Computed values

* Sc2Ni6Si (P-3m1): PET-OMat-S (machine-learned potential) C44 24.97 GPa, ν (Hill average) 0.378, vL (polycrystal) 5.645 km s⁻¹, transverse acoustic velocity vT in polycrystalline form 2.503 km s⁻¹, Debye temperature derived from elastic moduli 356.9 K
* tetragonal YSc4 (#87): PET-OMAD-S (machine-learned potential) C44 30.45 GPa, ν (Hill average) 0.278, vL (polycrystal) 4.646 km s⁻¹, transverse acoustic velocity vT in polycrystalline form 2.579 km s⁻¹, Debye temperature derived from elastic moduli 292.9 K
* tetragonal Au2Cu2Sn (#127): PET-OMat-S (machine-learned potential) C44 45.87 GPa, ν (Hill average) 0.388, vL (polycrystal) 3.376 km s⁻¹, transverse acoustic velocity vT in polycrystalline form 1.446 km s⁻¹, Debye temperature derived from elastic moduli 189.4 K
* Mg2SeTe (I-42d): PBEsol+D3 C44 17.96 GPa, ν (Hill average) 0.372, vL (polycrystal) 4.042 km s⁻¹, transverse acoustic velocity vT in polycrystalline form 1.826 km s⁻¹, Debye temperature derived from elastic moduli 198.7 K
* rhombohedral Cs5CuSb2 (#166): SevenNet-0 (machine-learned potential) C44 7.46 GPa, ν (Hill average) 0.299, vL (polycrystal) 2.471 km s⁻¹, transverse acoustic velocity vT in polycrystalline form 1.323 km s⁻¹, Debye temperature derived from elastic moduli 122.1 K
* trigonal NaLiTeF6 (#149): WC (remark: doubtful: the cell is unstable against strain in DFT) C44 15.88 GPa, ν (Hill average) 0.316, vL (polycrystal) 3.892 km s⁻¹, transverse acoustic velocity vT in polycrystalline form 2.018 km s⁻¹, Debye temperature derived from elastic moduli 280.6 K
* rhombohedral ZnSiO3 (#160): MACE-MPA-0+D3(BJ) (machine-learned potential) C44 84.90 GPa, ν (Hill average) 0.351
* tetragonal MoPt8 (#139): PET-OMat-S (machine-learned potential) C44 104.9 GPa, ν (Hill average) 0.356, vL (polycrystal) 4.229 km s⁻¹, transverse acoustic velocity vT in polycrystalline form 2.001 km s⁻¹, Debye temperature derived from elastic moduli 268.7 K
* NiAgCu5 (R3m): EAM (force field) C44 27.44 GPa, ν (Hill average) 0.384, vL (polycrystal) 4.232 km s⁻¹, transverse acoustic velocity vT in polycrystalline form 1.834 km s⁻¹, Debye temperature derived from elastic moduli 264.4 K
* TiCo4Ni4 (I4/mmm): SevenNet-0 (machine-learned potential) C44 94.19 GPa, largest normal-mode wavenumber at the simulation cell's Brillouin-zone center 253.6 1/cm, energy relative to the composition-weighted average of TiNi8 and TiCo8 in their I4/mmm forms 55.54 meV/atom, ν (Hill average) 0.311, vL (polycrystal) 5.206 km s⁻¹, transverse acoustic velocity vT in polycrystalline form 2.724 km s⁻¹
* In2SnSe (I-42d): PET-OMat-S+D3(BJ) (machine-learned potential) C44 19.57 GPa, ν (Hill average) 0.345, vL (polycrystal) 3.262 km s⁻¹, transverse acoustic velocity vT in polycrystalline form 1.585 km s⁻¹, Debye temperature derived from elastic moduli 165.1 K
* Hf2WAl3 (R-3m): MACE-MPA-0 (machine-learned potential) C44 91.48 GPa, ν (Hill average) 0.266, vL (polycrystal) 5.064 km s⁻¹, transverse acoustic velocity vT in polycrystalline form 2.858 km s⁻¹, Debye temperature derived from elastic moduli 365.4 K
* Fe9PtPd2 (P-3m1): EAM (force field) C44 39.26 GPa, ν (Hill average) 0.358, vL (polycrystal) 4.497 km s⁻¹, transverse acoustic velocity vT in polycrystalline form 2.116 km s⁻¹, Debye temperature derived from elastic moduli 306.2 K
* BaBeAsH (P3m1): SevenNet-l3i5 (machine-learned potential) C44 28.22 GPa, ν (Hill average) 0.295, vL (polycrystal) 4.440 km s⁻¹, transverse acoustic velocity vT in polycrystalline form 2.395 km s⁻¹, Debye temperature derived from elastic moduli 296.3 K
* rhombohedral CaPtAl2 (#160): PET-MAD-S 1.6 (machine-learned potential) C44 29.93 GPa, ν (Hill average) 0.259, vL (polycrystal) 4.675 km s⁻¹, transverse acoustic velocity vT in polycrystalline form 2.668 km s⁻¹, Debye temperature derived from elastic moduli 317.2 K
* hexagonal Y3MnAl3Ge2 (#189): MACE-MPA-0 (machine-learned potential) C44 69.37 GPa, largest normal-mode wavenumber at the simulation cell's Brillouin-zone center 269.8 1/cm, ν (Hill average) 0.217, vL (polycrystal) 5.277 km s⁻¹, transverse acoustic velocity vT in polycrystalline form 3.171 km s⁻¹, Debye temperature derived from elastic moduli 385.2 K
* Mg4Au2Sn (R-3m): PET-MAD-S 1.6 (machine-learned potential) C44 23.46 GPa, ν (Hill average) 0.352, vL (polycrystal) 3.579 km s⁻¹, transverse acoustic velocity vT in polycrystalline form 1.713 km s⁻¹, Debye temperature derived from elastic moduli 208.8 K
* hexagonal LaHfAu2Ga2 (#187): MACE-MPA-0 (machine-learned potential) C44 38.29 GPa, ν (Hill average) 0.301, vL (polycrystal) 3.671 km s⁻¹, transverse acoustic velocity vT in polycrystalline form 1.959 km s⁻¹, Debye temperature derived from elastic moduli 235.8 K
* tetragonal HfTi4C2N3 (#107): SevenNet-l3i5 (machine-learned potential) C44 144.5 GPa, ν (Hill average) 0.254, vL (polycrystal) 8.294 km s⁻¹, transverse acoustic velocity vT in polycrystalline form 4.764 km s⁻¹, Debye temperature derived from elastic moduli 723.2 K
* hexagonal NiPdSi (#189): MACE-MPA-0 (machine-learned potential) C44 84.12 GPa, ν (Hill average) 0.403, vL (polycrystal) 5.079 km s⁻¹, transverse acoustic velocity vT in polycrystalline form 2.044 km s⁻¹, Debye temperature derived from elastic moduli 294.5 K
* rhombohedral Al5As3Sb2 (#160): PET-MAD-S 1.6 (machine-learned potential) C44 30.64 GPa, ν (Hill average) 0.262, calculated Vickers hardness (empirical relation) 5.072 GPa, vL (polycrystal) 5.150 km s⁻¹, transverse acoustic velocity vT in polycrystalline form 2.924 km s⁻¹, Debye temperature derived from elastic moduli 328.8 K
* trigonal V2Fe (#164): PET-OMat-S (machine-learned potential) C44 106.4 GPa, ν (Hill average) 0.311, vL (polycrystal) 6.587 km s⁻¹, transverse acoustic velocity vT in polycrystalline form 3.453 km s⁻¹, Debye temperature derived from elastic moduli 500.0 K
* rhombohedral Ta6VC7 (#166): MACE-MPA-0 (machine-learned potential) C44 233.1 GPa, ν (Hill average) 0.257
* tetragonal In4AlSb5 (#119): DFT (PBEsol) C44 28.28 GPa, ν (Hill average) 0.288, calculated Vickers hardness (empirical relation) 3.293 GPa, vL (polycrystal) 3.676 km s⁻¹, transverse acoustic velocity vT in polycrystalline form 2.004 km s⁻¹, Debye temperature derived from elastic moduli 206.5 K
* Ti4GaAlN2 (P-6m2): PET-OMAD-S (machine-learned potential) C44 111.3 GPa, ν (Hill average) 0.219, vL (polycrystal) 7.397 km s⁻¹, transverse acoustic velocity vT in polycrystalline form 4.435 km s⁻¹, Debye temperature derived from elastic moduli 625.2 K
* rhombohedral Fe6Co (#166): PET-OMat-S (machine-learned potential) C44 76.74 GPa, ν (Hill average) 0.261, vL (polycrystal) 5.713 km s⁻¹, transverse acoustic velocity vT in polycrystalline form 3.248 km s⁻¹, Debye temperature derived from elastic moduli 476.4 K
* rhombohedral Sc4Y4As4BiSb3 (#160): DFT (PBEsol) C44 62.30 GPa, largest normal-mode wavenumber at the simulation cell's Brillouin-zone center 239.5 1/cm, energy relative to the composition-weighted average of ScYAsSb and ScYAsBi in their R3m forms 1.171 meV/atom, ν (Hill average) 0.264, vL (polycrystal) 4.697 km s⁻¹, transverse acoustic velocity vT in polycrystalline form 2.661 km s⁻¹
* tetragonal GaAl2BN4 (#82): PET-MAD-S 1.6+D3(BJ) (machine-learned potential) C44 214.6 GPa, ν (Hill average) 0.226, calculated Vickers hardness (empirical relation) 23.24 GPa, vL (polycrystal) 10.09 km s⁻¹, transverse acoustic velocity vT in polycrystalline form 6.002 km s⁻¹, Debye temperature derived from elastic moduli 942.2 K
* tetragonal TiPtO4 (#109): SevenNet-0 (machine-learned potential) C44 68.85 GPa, ν (Hill average) 0.365, vL (polycrystal) 6.144 km s⁻¹, transverse acoustic velocity vT in polycrystalline form 2.836 km s⁻¹, Debye temperature derived from elastic moduli 425.5 K
* Ti4RhCo (P4/mmm): SevenNet-l3i5 (machine-learned potential) C44 34.25 GPa, ν (Hill average) 0.391, vL (polycrystal) 5.665 km s⁻¹, transverse acoustic velocity vT in polycrystalline form 2.395 km s⁻¹, Debye temperature derived from elastic moduli 326.2 K
* hexagonal Ba3As2Bi (#189): r2SCAN meta-GGA C44 16.33 GPa, ν (Hill average) 0.298, vL (polycrystal) 3.130 km s⁻¹, transverse acoustic velocity vT in polycrystalline form 1.679 km s⁻¹, Debye temperature derived from elastic moduli 163.8 K
* Ca2Pd6Sb3 (P-62m): PET-OMat-S (machine-learned potential) C44 22.12 GPa, ν (Hill average) 0.408, vL (polycrystal) 3.573 km s⁻¹, transverse acoustic velocity vT in polycrystalline form 1.410 km s⁻¹, Debye temperature derived from elastic moduli 171.2 K